Calculated properties

crystal, symmetry, case, method, remark, result
"shorted FeCAP made of (001)-oriented Pca21 ZrO₂ and (111)-oriented, titanium-terminated TiN electrodes", -, "8 cation planes thick, rock-salt TiN strained to fit the film, abrupt single-domain model, polarization counted from cubic fluorite, with 1/2 O added for each outermost cation at its top interface, polarized toward the top interface", r2SCAN+rVV10, not checked against measurements, out-of-plane electric field in the film (negative if it opposes the polarization) -3.0 MV/cm
initially clean Pd(100) after adsorption of 0.8 Cl atoms per nm², -, "reaction HCl(g) → Cl(surface) + 1/2 H2(g), 1.21 nm² cell", RPBE//r2SCAN+rVV10, r2SCAN+rVV10 missed its lab check; its electronic state is in doubt; r2SCAN+rVV10's magnetism here may be an artefact, mean reaction energy (from zero up to this coverage) -0.64 eV
gas-phase reaction Sc(OMe)3 → ScH(OMe)2 + HCHO, -, -, transition-state theory on CCSD(T)//PBE0-D3(BJ), not checked against measurements; the saddle lies below the separated products, log10 of the high-pressure rate constant in s⁻¹ (200 °C) -11.4; log10 of the high-pressure rate constant in s⁻¹ (300 °C) -6.2; log10 of the high-pressure rate constant in s⁻¹ (400 °C) -2.5
zinc-blende SiGe, -, "S_Si, an ordered alloy, charge +1, spin 1/2, about Td symmetry, nucleus: Ge with 4 Si at 2.40 Å, 7.75 Å from the atom with the most spin, mean of 12 alike", HSE06, the isotropic part lacks core polarization, principal ⁷³Ge hyperfine value (smallest in size) -1.85 MHz; principal ⁷³Ge hyperfine value (middle in size) -1.99 MHz; principal ⁷³Ge hyperfine value (largest in size) -2.23 MHz
gas-phase ligand exchange W((CH3)3CN)2(N(CH3)2)2 + BH3 → WH((CH3)3CN)2(N(CH3)2) + BH2N(CH3)2, -, -, r2SCAN-D4//ωB97X-D3(BJ), not checked against measurements, reaction enthalpy at 298 K -102.6 kJ/mol
O vacancy near the interface of a SiO₂ layer on the polar faces of GaN, -, "6.1 Å into the amorphous SiO2 from interface 1, the Ga face, (0001), of GaN against SiO2, total charge 0, reaction: Si-Si + a free H atom → Si• + H-Si, or a bridge of H", r2SCAN+rVV10, one path at one site in one model; a doubtful saddle; no saddle lies above both ends; not checked against measurements, energy of the transition state relative to the neutral site alone and a free H atom -0.17 eV
bixbyite In2O3, Ia-3, "F on O's site next to Si on In's site, charge +2, C1 symmetry, local vibrational mode: the 3rd highest of 5", HSE06 at r2SCAN's lattice, "its lab check passed, but had no case like this", harmonic wavenumber 754 cm-1
clean (001) surface of monoclinic ZrO₂, -, "ordered monolayer of the sulfonic acid C8H18O3S (R-SO3H → RSO3* + H*, R = octyl, H* on a surface anion), 3.73 molecules per nm², 1 per cell", optB88-vdW on rev-vdW-DF2 geometries, this kind of calculation missed its lab check; such changes were mostly too negative; the surface may rebuild to a lower form, "change in work function on coating (the step in the vacuum level, with no band bending) -0.97 eV"
reaction SiN(C(CH3)(NCH(CH3)2))(CH(CH3)2)* → iPr-amd* + Si* on Co/Si-terminated CoSi2(110), -, "iPr-amd: N,N'-diisopropylacetamidinate", harmonic transition-state theory on rev-vdW-DF2, this method missed its lab check on barriers, "log10 of the forward rate constant in s⁻¹ (200 °C) 3.3; log10 of the forward rate constant in s⁻¹ (300 °C) 5.0; log10 of the forward rate constant in s⁻¹ (400 °C) 6.2; log10 of the backward rate constant in s⁻¹ (300 °C, per site at unit coverages) 7.8"
the reaction AlH3Cl* → AlH2Cl* + H* on Al-terminated D023-ZrAl3(110), -, -, harmonic transition-state theory on RPBE//rev-vdW-DF2, -, "log10 of the forward rate constant in s⁻¹ (200 °C) 13.0; log10 of the forward rate constant in s⁻¹ (300 °C) 13.1; log10 of the forward rate constant in s⁻¹ (400 °C) 13.1; log10 of the backward rate constant in s⁻¹ (300 °C, per site at unit coverages) 9.1"
rutile SnO₂, -, "Mn_Sn, charge 0, spin 3/2, about D2h symmetry, nucleus: O with 3 Sn at 2.06 to 2.08 Å, 4.62 Å from the atom with the most spin, mean of 2 alike", HSE06, -, isotropic ¹⁷O hyperfine coupling a 0.27 MHz; axial ¹⁷O hyperfine coupling b (A∥ = a + 2b) 0.27 MHz; quadrupole coupling eQVzz/h of ¹⁷O 6.84 MHz; field-gradient asymmetry η 0.22; net spin on the atom (in its Voronoi cell) -0.005 electrons; net p spin on the atom (in its PAW sphere) -0.005 electrons
4H-SiC, P6₃mc, "Ti_Si–F_C, in its lowest form at each charge", r²SCAN, not checked against measurements, "relaxation volume (charge +3, Fermi level at the valence band top) 8.3 Å³; relaxation volume (charge +3, Fermi level at the conduction band bottom) 9.4 Å³; slope of the formation energy with tensile biaxial strain in the (001) plane (charge +3, Fermi level at the valence band top) -350 meV/%; slope of the formation energy with tensile strain under uniaxial stress along [100] (charge +3, Fermi level at the valence band top, minimum over orientations) -148 meV/%; slope of the formation energy with tensile strain under uniaxial stress along [100] (charge +3, Fermi level at the valence band top, maximum over orientations) -127 meV/%"
the aqueous cleavage of the Sc-O bond of ScF2(H2O)-OSc(OH)2(H2O) (a cluster model of Sc2O3) by H2O2 (keeping its O-O bond), -, "3 further explicit waters, etchant at 1 mol/L, a path on which the metal first binds the new group", ωB97M-V/SMD//B3LYP-D4, "this method missed its lab check; the metal has fewer neighbors than in many solids, so may react far more easily than its film; the metal may hold too few waters; ωB97M-V's barriers on metals are below measured ones; forms with a further bridge, which can be much lower, were left out", gas-phase electronic part of the Gibbs energy barrier at 25 °C 78.5 kJ/mol; continuum solvation part of the Gibbs energy barrier at 25 °C -34.5 kJ/mol; zero-point part of the Gibbs energy barrier at 25 °C 0.3 kJ/mol; thermal enthalpy part of the Gibbs energy barrier at 25 °C -5.3 kJ/mol; entropic (-TΔS) part of the Gibbs energy barrier at 25 °C 10.7 kJ/mol
a regular As-As bond with added O near the interface of Al2O3 on As-terminated In0.5Ga0.5As(001), -, "1.2 Å into the In0.5Ga0.5As from interface 1, the upper As-terminated (001) face of In0.5Ga0.5As against Al2O3", HISS, one site in one model; one charge is only metastable; the same calculation in HSE06 missed its lab check, transition level above valence band of In0.5Ga0.5As (+2/+1) -0.33 eV
Zn at the coincidence interface of Rh(111) with N-terminated TiN(111), -, "one solute atom per 1.00 nm², matched at 16:13 surface cells, rotated by 13.9°, TiN strained by -0.4% and -0.4%", RPBE, "the same calculation in r2SCAN missed its lab check; an idealized interface, with no sites tried inside the TiN", Rice-Wang change in the work of separation per solute atom (negative if embrittling) (solute on the TiN fracture surface) 0.54 eV
PtAl₂, Fm3̄m, "diffusion of interstitial phosphorus, at rest P takes a site of Pt and pushes that atom out", r²SCAN, "not checked against measurements; the lowest interstitial has a host atom off its site, which may take a high barrier to reach; in the undisturbed crystal it would dissolve less, bind to vacancies much more strongly and perhaps move faster; reaching this path from the most stable site may cost more", migration barrier for diffusion in three dimensions (without zero-point energy) 2.24 eV; migration barrier for diffusion in three dimensions (with zero-point energy) 2.24 eV
an O vacancy near the interface of SiO2 on relaxed Si0.5Ge0.5(001), -, "0.1 Å into the Si0.5Ge0.5 from interface 1, total charge 0, reaction: Si-Si + H2 → Si-H + H-Si", r²SCAN, one path at one site in one model; the reactants have a lower arrangement; not checked against measurements, forward barrier 1.45 eV; reaction energy (final less initial state) -0.28 eV
adsorbed SiCl₂SiCl₃ on Si–Ti-terminated C54-TiSi₂(131) (lattice constants ordered a < b < c), -, -, rev-vdW-DF2, "this method missed its lab check; some starts fell apart, so it may be short-lived", "formation energy (against HCl(g), SiH4(g) and H2(g)) -6.53 eV"
dissociation of adsorbed Si₂H₆ into 2 adsorbed SiH₃ on Mo(321) with 3.6 preadsorbed N(CH₃)₂ per nm², -, 1.11 nm² cell, optB88-vdW//rev-vdW-DF2, "the same calculation in rev-vdW-DF2 missed its lab check on clean surfaces' barriers; an adsorbed state may be short-lived; only a state on top of the layer, and a chemisorbed one may have been missed; it may split as it lands; the layer rearranges into a higher form than its reference, and a lower one may exist; getting through the layer probably has a higher barrier; only an estimate, as no saddle converged", activation barrier from the adsorbed reactant 0.36 eV
bare rutile GeO2(110), -, "reaction Ge(acac)2* + Hacac(g) → Ge(acac)3* + H* (on O) at a top Ge atom (originally bonded to 5 O), 1.43 nm² cell", rev-vdW-DF2//r2SCAN+rVV10, not checked against measurements; a state may be metastable; crowded by its periodic images; sensitive to the slab's thickness, reaction energy of the ligand's uptake -1.19 eV
reactant complex (RC) for the ligand-exchange reaction MoO₂Br₂ + In(CH₃)₃ → MoO₂(CH₃)Br + In(CH₃)₂Br in the gas phase, -, singlet, PBE0-D3(BJ)//ωB97X-D3(BJ), not checked against measurements, enthalpy at 298 K relative to the separated reactants -25.3 kJ/mol
wurtzite AlN, P63mc, "C on N's site next to S on N's site, charge +1, spin 1/2, about Cs symmetry, nucleus: Al with 3 N at 1.87 to 1.89 Å and 1 C at 2.03 Å, 2.03 Å from the atom with the most spin", HSE06, the isotropic part lacks core polarization, principal ²⁷Al hyperfine value (smallest in size) 30.2 MHz; principal ²⁷Al hyperfine value (middle in size) 30.9 MHz; principal ²⁷Al hyperfine value (largest in size) 76.9 MHz
Eu-substituted m-phase ZrO₂ (P21/c) with a Eu cation fraction of 12.5% and a compensating O-vacancy fraction of 3.12%, -, "stress-free, one quasi-random Zr28Eu4O62 cell", r²SCAN, -, mean static permittivity (at fixed strain) 20.2; lowest principal static permittivity (at fixed strain) 17.3; middle principal static permittivity (at fixed strain) 20.9; highest principal static permittivity (at fixed strain) 22.5
gaseous SbMe2(NHMe), -, name: dimethyl(methylamido)antimony, G0W0@ωB97X-D3(BJ)//ωB97X-D3(BJ), -, "binding energy of occupied level 1 (counted from the highest, with levels of like energy grouped) 8.6 eV"